{"formula": "gallium(III) arsenide", "case": "substitutional Ir on the Ga site, charge +1, spin 1/2, about C3v symmetry, nucleus: As with 1 Ir at 2.40 Å and 3 Ga at 2.48 Å, 2.4 Å from the atom with the most spin", "xc": "PBEsol on HSE06 geometries", "remark": "sensitive to the k-mesh; rough, as it's sensitive to the k-mesh", "quadrupole coupling eQVzz/h of ⁷⁵As [MHz]": -18.5}